Simulation summary

Q: What does r2SCAN meta-GGA give for SbAlNP (P3m1)?
A: The N(E) within ~0.2 eV of EF is 0.276 states/eV per atom.

Q: What does DFT (PBEsol) give for TiTa2NbC4 (R3m) (-1% biaxial strain parallel to (0001))?
A: The average volume per atom is 11 Å3/atom.

Task: estimate the r2SCAN meta-GGA result for PbSnF2Cl2 (P4mm).
Answer: lattice parameter a 4.062 Å, unit-cell edge length c 7.279 Å, density 6.012 g/cc and average nearest-neighbor distance 2.672 Å

Q: What does DFT (PBE) give for Sn7C (P-43m)?
A: The lowest ω_opt(Γ) (< 0 if imaginary) is 37.39 1/cm.

Q: What does DFT (PBEsol) give for La4O4SSe (P2/m) (+2.4% biaxial strain in the (001) plane)?
A: The directionally averaged hole effective mass (harmonic mean) is 1.048 m0, the E(ε) − E(0) is 11.22 meV/atom and the mean in-plane stress σ∥ (positive = tensile) is 3.808 GPa.

Task: estimate the DFT (PBEsol) result for ordered Co3Sn0.5Ge0.5C (P4/mmm).
Answer: average volume per atom 10 Å3/atom

Q: What does r2SCAN meta-GGA give for a sheet of In6SSe2Te6 (using the Sb6SSe2Te6 cell parameters) (remark: doubtful)?
A: The vacuum work function is 5.6 eV.

Q: What does r2SCAN meta-GGA give for In2AlP2As (P3m1)?
A: The electron effective mass m* is 0.09 m0.

Q: What does PET-OMat-S (machine-learned potential) give for rock-salt YBi (Fm-3m)?
A: The Hill shear modulus is 26.23 GPa, the VRH-averaged elastic modulus E is 67.19 GPa, the elastic constant C11 is 119.5 GPa, the elastic constant C12 is 16.89 GPa and the elastic constant C44 is 16.15 GPa.

Task: estimate the PET-OMat-S (machine-learned potential) result for BaAl4 (I4/mmm) (under an applied pressure of 4 GPa).
Answer: average volume per atom 22 Å3/atom

Q: What does GFN1-xTB (tight binding) give for InP (indium phosphide) (+1.5% [110] uniaxial strain, lateral dimensions fixed)?
A: The E(ε) − E(0) is 1.971 meV/atom and the σ_uniaxial (tensile > 0) is 1.566 GPa.

Task: estimate the HSE06@PBE result for InAlP2 (P3m1) (+1% uniaxial strain along [1-100]).
Answer: computed energy band gap 1.7 eV
As measured, Al0.5In0.5P (alloy, F-43m) has a smallest direct gap of 2.61 eV (film, 6e+17 carriers per cm³, p-type cladding layer in laser structure, photoreflectance).